First-principles data

1. GaAl3P3Sb [Cm], [010] axis strained uniaxially by -1%: HISS wavenumber of the lowest-lying optical phonon at the Brillouin zone centre (negative if imaginary) 71.16 1/cm
2. ZrCuGa5 [P4/mmm]: DFT (PBEsol) wavenumber of the lowest-lying optical phonon at the Brillouin zone centre (negative if imaginary) 72.88 1/cm, ρph(300 K) in the ab plane 30.37 uOhm cm, ρc (phonon-limited, 300 K) 36.81 uOhm cm, electron-phonon interaction constant lambda 0.930, mean free path le of conduction electrons at room temperature 3.792 nm
3. La4Cd3Ga [R-3m]: DFT (PBEsol) wavenumber of the lowest-lying optical phonon at the Brillouin zone centre (negative if imaginary) 47.48 1/cm
4. MgIr2ZnGa2 [P-3m1]: DFT (PBEsol) wavenumber of the lowest-lying optical phonon at the Brillouin zone centre (negative if imaginary) 65.54 1/cm, ρph(300 K) in the ab plane 17.11 uOhm cm, ρc (phonon-limited, 300 K) 36.77 uOhm cm, electron-phonon interaction constant lambda 0.572, mean free path le of conduction electrons at room temperature 5.797 nm
5. SbSI [C2/m]: rVV10 wavenumber of the lowest-lying optical phonon at the Brillouin zone centre (negative if imaginary) 29.82 1/cm
6. Mg2SeTe [P3m1], at 6 GPa: DFT (r2SCAN) wavenumber of the lowest-lying optical phonon at the Brillouin zone centre (negative if imaginary) 39.57 1/cm
7. MoCo [P4/mmm], ε_biax = +2% in the (001) plane: DFT (PBEsol) wavenumber of the lowest-lying optical phonon at the Brillouin zone centre (negative if imaginary) 174.1 1/cm
8. TiRu2MoN4 [P3m1]: PET-OMat-S (machine-learned potential) wavenumber of the lowest-lying optical phonon at the Brillouin zone centre (negative if imaginary) -116.2 1/cm
9. CdBe4S4Se [R3m]: DFT (r2SCAN) wavenumber of the lowest-lying optical phonon at the Brillouin zone centre (negative if imaginary) 44.12 1/cm
10. BaCaSe2 [P63/mmc]: DFT (r2SCAN) wavenumber of the lowest-lying optical phonon at the Brillouin zone centre (negative if imaginary) 52.86 1/cm, mean high-frequency relative permittivity 5.035, directionally averaged long-wavelength refractive index 2.244, birefringence n∥ − n⊥ relative to the optic axis 0.093
11. TiOsCoGa [F-43m], lattice fixed to that of TiFeCoGa: SevenNet-0 (machine-learned potential) wavenumber of the lowest-lying optical phonon at the Brillouin zone centre (negative if imaginary) 129.4 1/cm
12. CsNa2Bi [Pmmn], [010] axis strained uniaxially by -0.5%: hybrid DFT (HSE06) wavenumber of the lowest-lying optical phonon at the Brillouin zone centre (negative if imaginary) 36.86 1/cm
13. In3Ga2P2As3 [C2], lattice fixed to that of In3Ga2P2Sb3: DFT (PBEsol) wavenumber of the lowest-lying optical phonon at the Brillouin zone centre (negative if imaginary) 68.89 1/cm
14. Mg4AuCu [I422]: DFT (r2SCAN) wavenumber of the lowest-lying optical phonon at the Brillouin zone centre (negative if imaginary) 109.2 1/cm
15. SbAlNP [P2221]: PET-OMAD-S (machine-learned potential) wavenumber of the lowest-lying optical phonon at the Brillouin zone centre (negative if imaginary) -157.1 1/cm
16. Ca2Pt2Cd [Immm]: hybrid DFT (HSE06) wavenumber of the lowest-lying optical phonon at the Brillouin zone centre (negative if imaginary) 74.77 1/cm
17. Hg3SeTe2 [I-4m2], [100] axis strained uniaxially by -1.5%: DFT (r2SCAN) wavenumber of the lowest-lying optical phonon at the Brillouin zone centre (negative if imaginary) 13.88 1/cm
18. CuBOSe [Cc], at 3 GPa: DFT (r2SCAN) wavenumber of the lowest-lying optical phonon at the Brillouin zone centre (negative if imaginary) 46.46 1/cm, mean high-frequency relative permittivity 7.542, directionally averaged long-wavelength refractive index 2.746
19. BaAg4Sb2 [R-3m], lattice fixed to that of SrAg4Sb2: MACE-MPA-0 (machine-learned potential) wavenumber of the lowest-lying optical phonon at the Brillouin zone centre (negative if imaginary) 40.99 1/cm
20. BaSrAuAs [F-43m]: DFT (r2SCAN) wavenumber of the lowest-lying optical phonon at the Brillouin zone centre (negative if imaginary) 60.22 1/cm, average lattice thermal conductivity at room temperature 0.931 W m-1 K-1, κl,avg (300 K, no isotope scattering) 0.931 W m-1 K-1
21. TaNbRu4Rh2 [P4/mmm]: DFT (PBEsol) wavenumber of the lowest-lying optical phonon at the Brillouin zone centre (negative if imaginary) 117.4 1/cm, ρph(300 K) in the ab plane 11.77 uOhm cm, ρc (phonon-limited, 300 K) 12.07 uOhm cm, electron-phonon interaction constant lambda 0.549, mean free path le of conduction electrons at room temperature 6.726 nm
22. Zr6AlN [R-3]: MACE-MPA-0 (machine-learned potential) wavenumber of the lowest-lying optical phonon at the Brillouin zone centre (negative if imaginary) 64.18 1/cm
23. Cu2CdTiS4 [I-42m]: DFT (PBEsol) wavenumber of the lowest-lying optical phonon at the Brillouin zone centre (negative if imaginary) 58.59 1/cm
24. MgNiGa [I4mm]: hybrid DFT (HSE06) wavenumber of the lowest-lying optical phonon at the Brillouin zone centre (negative if imaginary) 161.0 1/cm
25. MgNiCuZn [F-43m], at 7.5 GPa: DFT (PBEsol) wavenumber of the lowest-lying optical phonon at the Brillouin zone centre (negative if imaginary) 161.2 1/cm
26. Rb2CsKAg4S4 [C2/m]: DFT (r2SCAN) wavenumber of the lowest-lying optical phonon at the Brillouin zone centre (negative if imaginary) 46.32 1/cm
27. MgZrCo [Cmcm], at 3 GPa: EAM (force field) (remark: doubtful: it relaxed to a cell whose proportions differ from the given one's by over 8%) wavenumber of the lowest-lying optical phonon at the Brillouin zone centre (negative if imaginary) 101.0 1/cm
28. Co3V2O8 [P-1]: hybrid DFT (HSE06) wavenumber of the lowest-lying optical phonon at the Brillouin zone centre (negative if imaginary) 72.16 1/cm
29. A15 V3Pd [Pm-3n]: DFT (r2SCAN) wavenumber of the lowest-lying optical phonon at the Brillouin zone centre (negative if imaginary) 90.63 1/cm
30. AgNi2VS4 [P-42m], [110] axis strained uniaxially by +1.2%: MACE-MPA-0 (machine-learned potential) wavenumber of the lowest-lying optical phonon at the Brillouin zone centre (negative if imaginary) 47.31 1/cm
31. Ga4Se3S [P63mc], +2.4% (0001) biaxial strain, out-of-plane dimension fixed: r2SCAN+D3(BJ) wavenumber of the lowest-lying optical phonon at the Brillouin zone centre (negative if imaginary) 11.52 1/cm
32. Ca2NCl [P63/mmc]: DFT (PBEsol) wavenumber of the lowest-lying optical phonon at the Brillouin zone centre (negative if imaginary) 64.69 1/cm, average lattice thermal conductivity at room temperature 6.698 W m-1 K-1, 300 K lattice thermal conductivity (LTC) transverse to the c axis 8.274 W m-1 K-1, lattice thermal conductivity κL along c at room temperature 3.545 W m-1 K-1, κl,avg (300 K, no isotope scattering) 6.948 W m-1 K-1